LaNb2Si2C (P4/mmm) / PBEsol+DMFT / theoretical Eg 0.00 eV
YAlTa2O8 (P2, #3) / PBEsol / onset of the high-absorption region (α ≥ 10/μm) 4.342 eV / R(589 nm) 15.89 % / index of refraction at 589 nm 2.326 / absorption index k at 589 nm 0.000 / index of refraction at 193 nm 1.940 / absorption index k at 193 nm 1.156
LiCd2GaS4 (I-42m, #121) / MACE-MPA-0+D3(BJ) (machine-learned potential) / compression modulus 51 GPa
Lu4PAsSb2 (P2/m, #10) / r2SCAN / theoretical Eg 0.00 eV